Computed values

| Compound | Space group | System | Method | Calculated smallest direct gap [eV] |
|---|---|---|---|---|
| SnInYBr6 | #149 | - | DFT-LDA | 2.808 |
| Cu2YLaO4(11-20) surface | #164 | slab thickness = 9.2 Å | r²SCAN | 2.248 |
| SrH4N2(001) surface | #141 | slab thickness = 10.9 Å | GGA-PBEsol | 2.031 |
| TlRbS | #12 | - | GW (G0W0 from r²SCAN) | 2.594 |
| KCaAs | P4/nmm | (100) surface, 10.1 Å film | r²SCAN+D3(BJ) | 1.462 |
| Zn3Cd2S4Se(010) surface | #44 | slab thickness = 7.9 Å | HISS | 2.902 |
| TaCsSBr4(100) surface | #5 | slab thickness = 11.3 Å | SCAN+rVV10 | 2.501 |
| GaInS2 | #11 | - | HISS | 2.228 |